Calculated properties

compound & symmetry & system & method & average DOS within approximately ±0.2 eV of the Fermi level [states/eV per atom] & spin polarization near E_F [%] & largest single-site spin moment (m_max) [Bohr magnetons] \\
\hline
Fe5Co3Pd2 & P4/mmm & (101) surface, 10.8 Å film & GGA-PBEsol & 0.747 & -55.49 & 3.065 \\